First-principles data

[DFT-r2SCAN] MgZn2CdO4 [Pmmm] (remark: doubtful: it includes the strain energy of another functional's geometry): energy of mixing ΔE_mix (reference states: MgCd3O4 and MgZn3O4, both in space group Pmmm) = 37.10 meV per atom
[mBEEF] In3GaS4Te2 [Cm, monoclinic], neutral Te_{S} (site 2 of 4), 30 atoms per supercell: density of states within about 0.4 eV of the Fermi energy = 0.053 states/eV per atom
[DFT-PBEsol] strontium arsenide (Sr3As2) [P-3m1, trigonal]: lowest ω_opt(Γ) (< 0 if imaginary) = 89.67 1/cm
[DFT-PBEsol] Mg4AlSn [P4/mmm, tetragonal], (101) face, film 7.7 angstroms in thickness: γ_surf = 0.5 J/m^2
[DFT-r2SCAN] FeSb2O6 [P4_2/mnm, tetragonal], neutral Va_{Fe}, 36 atoms per supercell: mean radial shift ⟨Δr⟩ of the defect's first neighbours (negative if inward) = 0.063 Å, maximum host-atom displacement = 0.101 Å
[DFT-PBEsol] U2SbN2 [I4/mmm, tetragonal], (101) face, film 10.9 angstroms in thickness: calculated band gap = 0.0 eV
[r²SCAN+SOC] ZrTa4C5 [I4/mmm, tetragonal], (110) face, film 9.0 angstroms in thickness: WF = 3.4 eV; vs lab value: Ta0.8Zr0.2C (alloy): work function 4.01 eV (polycrystal, 1800 K, effective work function for A = 120 A/cm2/K2, vacuum hot-pressed, thermionic emission)
[DFT-PBEsol] Fe3Ga2 [R-3m], (10-11) surface, 4.2 Å film: WF = 4.5 eV